1. Cr5Si [Cmmm], no spin: r2SCAN meta-GGA mean atomic volume 11.3 Å³ per atom